DFT results

HSE06 predicts that an O vacancy with added F near the interface of amorphous Al2O3 on amorphous In3GaZn2O8 (1.3 Å into the amorphous Al2O3 from interface 1) (remark: one site in one model; shallow levels aren't counted) has a most stable charge state over the full E_F range of the a-In3GaZn2O8 bandgap of 1 e. r²SCAN predicts that O vacancy with added F near the amorphous HfO2/amorphous In3GaZn2O8 interface (6.4 Å deep in a-In3GaZn2O8, measured from interface 1) (remark: one site in one model; shallow levels aren't counted) has a most stable charge state over the full E_F range of the a-In3GaZn2O8 bandgap of 1 e.